We ran r2SCAN+rVV10 on C2H2Cl2Cu2N3 [Pnna] and found that its total magnetic moment per atom is 0.1 μ_B/atom. When Pd3Ga2Al8 [Cmmm] is calculated with r2SCAN, the reflectance at a wavelength of 450 nm is 65 %, the reflectance at a wavelength of 550 nm is 64 %, the reflectance at a wavelength of 633 nm is 60 % and the reflectance at a wavelength of 650 nm is 58 %. When CdGe2Br6 [#12] is calculated with r2SCAN+rVV10, the mass per unit volume is 4.69 g/cm^3. When PbLu2At2 [#164] is calculated with r2SCAN+rVV10, the electron effective mass m* is 0.35 m_e. We ran r2SCAN on Zn16AgLa2 [#160] and found that its wavelength of the reflectance dip is 630 nm and its reflectivity at the dip is 64 %. We ran r2SCAN on Zn2TeF8 [#12] and found that its electron effective mass at 2° from the normal to the bc plane is 0.90 m_e, its effective electron mass in the b direction is 1.8 m_e and its me* at 2° from c is 2.3 m_e. We ran r2SCAN on Ni2TiSr [#123] and found that its Ti NQCC (absolute value) is 24.6 MHz, its highest Ti NQR frequency is 5.26 MHz, its principal EFG component Vzz at the Ni site is -5.13 ×10²¹ V/m², its Ni-site field-gradient asymmetry parameter is 0.00, its Ni NQCC (absolute value) is 20.1 MHz and its highest Ni NQR frequency is 10.0 MHz. When Rb3CO3F [#167] is calculated with r2SCAN, the electron density-of-states effective mass is 0.52 m_e, the effective density of states at the conduction band edge at 300 K is 9.5e+18 cm^-3, the energy of the next conduction band above the lowest one is 1.53 eV, the valence-band hole effective mass is 11 m_e, the valence-band density-of-states effective mass is 8.1 m_e and the VB effective density of states at 300 K is 5.8e+20 cm^-3.